DFT (PBE) run on ordered MgGe₀.₅Si₀.₅N₂ (P2₁) finished: mean distance from Ge to its 4 nearest neighbours = 1.877 Å
DFT (PBE) run on SnSiGeO₆ (P1) finished: mean distance from Ge to its 4 nearest neighbours = 1.765 Å
DFT (PBEsol) run on GeSiN2O (Cc) finished: mean distance from Ge to its 4 nearest neighbours = 1.814 Å
DFT (PBE) run on HfGe₂Si₃N₈ (Cm) finished: mean distance from Ge to its 4 nearest neighbours = 1.962 Å, mean distance from Hf to its 4 nearest neighbours = 2.102 Å
DFT (PBE) run on ordered Si₀.₅Ge₀.₅ (Pm) finished: mean distance from Ge to its 4 nearest neighbours = 2.443 Å
DFT (PBE) run on SiGe₂N₄ (P2₁/m) finished: mean distance from Ge to its 4 nearest neighbours = 1.851 Å, mean distance from Si to its 4 nearest neighbours = 1.758 Å
DFT (PBE) run on SnGeSi2O8 (C2) (remark: doubtful) finished: mean distance from Ge to its 4 nearest neighbours = 1.770 Å
DFT-LDA run on ordered Si₁.₅Ge₀.₅N₂O (P1) finished: mean distance from Ge to its 4 nearest neighbours = 1.797 Å
r2SCAN meta-GGA run on ordered Si₀.₅Ge₀.₂₅Sn₀.₂₅ (Cm) finished: mean distance from Ge to its 4 nearest neighbours = 2.483 Å
r2SCAN meta-GGA run on SnSi₅Ge₆ (Pm) finished: mean distance from Ge to its 4 nearest neighbours = 2.444 Å
DFT (PBEsol) run on magnesium metagermanate (MgGeO₃) (Cm) finished: mean distance from Ge to its 4 nearest neighbours = 1.856 Å
DFT (PBE) run on ordered Si₀.₇₅Ge₀.₂₅O₂ (P3) (remark: doubtful) finished: mean distance from Ge to its 4 nearest neighbours = 1.761 Å
r2SCAN meta-GGA run on SnGeCSi₂ (Cm) finished: mean distance from Ge to its 4 nearest neighbours = 2.283 Å, mean distance from C to its 4 nearest neighbours = 2.060 Å
r2SCAN meta-GGA run on Si₆Ge₃CSn₂ (Cm) finished: mean distance from Ge to its 4 nearest neighbours = 2.377 Å, mean distance from C to its 4 nearest neighbours = 2.109 Å
DFT (PBEsol) run on CaSnGeO₅ (C2/c) finished: mean distance from Ge to its 4 nearest neighbours = 1.767 Å
DFT (PBEsol) run on Si₂GeO₆ (C222) finished: mean distance from Ge to its 4 nearest neighbours = 1.733 Å